Calculated properties

| Crystal | Space group | Case | Method | Remark | Result |
|---|---|---|---|---|---|
| Co₂ZrP₂ | #139 | - | r2SCAN | doubtful: it includes the strain energy of another functional's geometry | E_f -0.9 eV/atom |
| Rh₅PtNb₂ | #123 | far pair | PBEsol | doubtful: the average over energy may be far from the value at the Fermi level itself, and can even change the other way | electronic density of states near the Fermi level (within about 0.4 eV) 0.588 states/eV per atom |